Calculated properties

r2SCAN meta-GGA run on ScZr2Ga2 [P4/mbm] finished: quadrupole coupling size (Zr) = 23.5 MHz, highest NQR line (Zr) = 7.03 MHz, field gradient Vzz (Ga) = -2.61 ×10²¹ V/m², field gradient's asymmetry (Ga) = 0.53, quadrupole coupling size (Ga) = 10.8 MHz, highest NQR line (Ga) = 5.65 MHz
r2SCAN meta-GGA run on Sc4Zr9Zn11 [Cmmm] finished: net moment = 0.00 μB/atom
r2SCAN meta-GGA run on BaCaAgZn [Amm2] finished: quadrupole coupling size (Zn) = 10.3 MHz, highest NQR line (Zn) = 3.09 MHz
r2SCAN meta-GGA run on Fe2Pd9Ag [P4/mmm] finished: shear modulus = 58.4 GPa, Young's modulus = 158 GPa, Poisson ratio = 0.35, density = 11 g/cm³, hydrostatic bulk modulus = 174 GPa, universal anisotropy index = 0.94
r2SCAN+rVV10 run on C6H8ClNO2 [P2_1/c] finished: energy above hull = 212 meV/atom, cohesive energy = 4.64 eV/atom, density = 1.55 g/cm³
r2SCAN meta-GGA run on ScAuSi [P-62m] finished: interband ε2 (3 eV) = 19, interband ε2 (5 eV) = 9.6
r2SCAN meta-GGA run on La5ZnGa2 [I4/mcm] (remark: metallic, and in good metals electrons carry most of the heat) finished: bulk over shear modulus = 2.61, longitudinal sound speed = 3.08 km/s, transverse sound speed = 1.55 km/s, mean sound speed = 1.74 km/s, Debye temperature = 167 K, minimum lattice thermal conductivity = 0.36 W/(m K)
r2SCAN+rVV10 run on Ba4Ag4Si2Te9 [Pbam] finished: elastic constant (C44) = 18.8 GPa, elastic constant (C55) = 23.7 GPa, elastic constant (C66) = 22.4 GPa
r2SCAN shifted to the HSE06 gap run on Ag6Mo2O7ClF3 [P3m1] finished: onset of direct absorption at 1 per μm = 3.69 eV, computed onset above band gap = 0.55 eV, onset of direct absorption at 10 per μm = 3.89 eV, direct absorption at 589 nm = 0.00 per μm, efficiency of an ideal solar cell 0.5 μm thick by direct absorption = 0.6 %
r2SCAN meta-GGA run on CaCoRhB2 [I-4m2] finished: quadrupole coupling size (B) = 1.16 MHz, highest NQR line (B) = 0.580 MHz
r2SCAN+U run on V2OF5 [P1] finished: electron mass (at 2° from [110]) = 17 m_e, electron mass (at 2° from [1−10]) = 25 m_e
r2SCAN meta-GGA run on Ta5Mn4Ru [P4/mmm] finished: energy of formation = -0.19 eV/atom
r2SCAN+U run on Ba4YU3O12 [C2/m] finished: energy above hull = 17 meV/atom, density = 7.51 g/cm³
r2SCAN+rVV10 run on CrTeSe [P3m1] finished: permittivity at 633 nm (ε1) = 5.5, permittivity at 633 nm (ε2) = 6.4
r2SCAN+rVV10 run on K4Pu3ZrSe8 [R-3m] finished: energy of formation = -1.76 eV/atom
r2SCAN+U+rVV10 run on RbTlCuCl5 [C2/c] finished: energy of formation = -1.19 eV/atom
r2SCAN+rVV10 run on AlTe (aluminium monotelluride) [C2/m] finished: energy above hull = 66 meV/atom, cohesive energy = 3.50 eV/atom, density = 3.81 g/cm³, formation energy with spin-orbit coupling = -0.366 eV/atom
r2SCAN meta-GGA run on Ba2Ni4CuSi4 [C2/m] finished: reflectance (450 nm) = 40 %, reflectance (550 nm) = 46 %, reflectance (633 nm) = 52 %, reflectance (650 nm) = 53 %
r2SCAN meta-GGA run on Pr2Al3Ge4 [Cmce] finished: states at the Fermi level = 0.24 per eV per atom
r2SCAN shifted to the HSE06 gap run on RbAg2AsO4 [I-42m] finished: refractive index at long wavelengths = 1.87, electronic permittivity = 3.51, refractive index at 589 nm = 1.92, birefringence at long wavelengths = 0.034, birefringence at 589 nm = 0.039, onset of direct absorption at 1 per μm = 2.95 eV
r2SCAN meta-GGA run on Ca2Co5C4 [Fmmm] finished: resistivity times mean free path along worst axis = 27.2 ×10⁻¹⁶ Ω m², spin polarisation of current = 7 %
r2SCAN+U run on Mg6CrVO8 [P4/mmm] finished: mean Bader charge (Mg) = 1.75 e, mean Bader charge (Cr) = 1.40 e, mean Bader charge (V) = 1.45 e, mean Bader charge (O) = -1.67 e
r2SCAN meta-GGA run on La2Mn2Ge2N [C2/m] finished: elastic constant (C44) = 66.1 GPa, elastic constant (C55) = 44.9 GPa, elastic constant (C66) = 52.6 GPa, elastic constant (C15) = -4.7 GPa, elastic constant (C25) = -1.0 GPa, elastic constant (C35) = -18.9 GPa
r2SCAN+rVV10 shifted to the HSE06 gap run on C4H5N3 [C2/c] finished: refractive index at long wavelengths = 1.84, electronic permittivity = 3.40, refractive index at 589 nm = 1.92, birefringence at long wavelengths = 0.549, birefringence at 589 nm = 0.629, Abbe number = 15